DFT results

SnGeSb4Te8 in C2/m, nanosheet, 1L by LDA → ionization potential (IP) 4.78 eV
ZrTi4N5 in Immm, (001) surface, 7.6 Å film by optB88-vdW (remark: doubtful: it includes the strain energy of another functional's geometry) → surface energy σ 3.08 J/m²
titanium orthosilicate(010) in Cmmm, slab thickness = 15.7 Å by PBEsol → EA 6.67 eV
Ta4N5 in I4/m, neutral N interstitial, 36-atom supercell by PBE+rVV10L → density of states within about 0.4 eV of the Fermi energy 0.171 states/eV per atom
BaPbTi2O6 in I4mm by HSEsol → computed bandgap energy 3.60 eV
NbWC in P3m1, substitutional Mo impurity at the W site, site fraction 1/9 by SevenNet-0 (machine-learned potential) → energy of substitution -0.08 eV
Rb2HfI3Cl3 in Fmm2 by r2SCAN+D3(BJ)-ATM (remark: doubtful: it includes the strain energy of another functional's geometry) → ΔE_f -1.97 eV/atom
orthorhombic PtSi in Pnma, (001) surface, 12.0 Å film by r2SCAN → surface energy σ 1.61 J/m²